First-principles data

At the DFT (LDA) level, TaAs2 [P6422] shows a lowest Γ-point phonon frequency excluding acoustic modes (imaginary reported as negative) of 61.41 cm⁻¹.

At the DFT (LDA) level, Ni2AuAg [No. 225] shows a formation energy from the elements of 0.19 eV atom⁻¹.

At the HSE06+D3 level, HfS2Cl2 [No. 2] shows a highest Gamma-point phonon wavenumber of the calculated cell of 572.0 cm⁻¹.

At the HSE06+BSE level, SrHfO3 [C2/m] shows a n at 589 nm including e–h interaction of 1.980.

At the DFT-HSE06 level, ZnHg5Se4Te2 [P3m1] shows an average volume per atom of 30.5 Å^3/atom.

At the TASK level, chalcopyrite ZnSiP2 [No. 122] shows a calculated lowest direct bandgap of 2.003 eV. In the lab, it shows a smallest direct gap of 2.96 eV (298 K).

According to BLYP, Na2LiI3Br6 [No. 12] has a direction-averaged hole mass m_h (harmonic mean) of 1.669 m_e and a ΔE_mix vs. R-3m NaIBr2 and R-3m LiIBr2 of 0.643 meV/atom.

At the DFT (LDA) level, In2Al2N3As [No. 6] shows a N(E) within ~0.4 eV of E_F of 0.117 states/eV per atom.